First-principles data

crystal & system & theory & net number of unpaired electrons at 1.6 Å & net number of unpaired electrons at 1.8 Å & net number of unpaired electrons at 2.2 Å \\
\hline
free pair of neutral lutetium and rhenium atoms & lowest-energy spin-unrestricted solution found & scalar-relativistic r2SCAN & 0.00 & 2 & 4 \\